2H delafossite silver aluminium oxide, Pb substituting for Ag (Pb_Ag), 1 of 8 replaced / vdW-DF3-opt2 / substitution energy 0.35 eV
La2C2N4O (C2/c), Sr substituting for La (Sr_La), 1 of 8 replaced / r2SCAN meta-GGA / substitution energy 3.25 eV
CuBS2 (I-42d), Ta substituting for Cu (Ta_Cu), 1 of 8 replaced / r2SCAN meta-GGA / substitution energy 3.61 eV
Zr6CoIn2 (P-62m), Ta substituting for Zr (13-fold site), 1 in 18 / OFR2 (remark: doubtful: it includes the strain energy of another functional's geometry) / substitution energy 0.92 eV
GaAl5Sb6 (R3), Hg substituting for Ga, 1 in 4 / optB88-vdW (remark: doubtful: it includes the strain energy of another functional's geometry) / substitution energy 1.06 eV
NiAs-type scandium monotelluride, Sb substituting for Sc (Sb_Sc), 1 of 18 replaced / r2SCAN meta-GGA (remark: doubtful: it includes the strain energy of another functional's geometry) / substitution energy 3.54 eV
TiMo3N4 (P6_3/mmc), O substituting for N (O_N) (next to 6 Mo), 1 of 16 replaced / DFT (PBEsol) / substitution energy -0.94 eV
Ca2CoC2N2 (Ibam), Al substituting for Co (Al_Co), 1 of 4 replaced / MACE-MPA-0 (machine-learned potential) / substitution energy 1.82 eV
Ga5BAs6 (P1), Sb substituting for As (site 5 of 6), 1 in 24 / BEEF-vdW (remark: doubtful: it includes the strain energy of another functional's geometry) / substitution energy -0.04 eV
TaZn7 (Fm-3m), Al substituting for Zn (next to 12 Zn), 1 in 28 / r2SCAN meta-GGA / substitution energy -0.01 eV
Cd4Hg3SeTe6 (P1), As substituting for Te (As_Te) (site 3 of 6), 1 of 12 replaced / N12 (remark: doubtful: it includes the strain energy of another functional's geometry) / substitution energy 1.32 eV
lanthanum orthovanadate (LaVO4) (P2_1/c), Sn substituting for vanadium (Sn_V), 1 of 4 replaced / r2SCAN meta-GGA (remark: doubtful: two programs disagree under PBEsol) / substitution energy 6.83 eV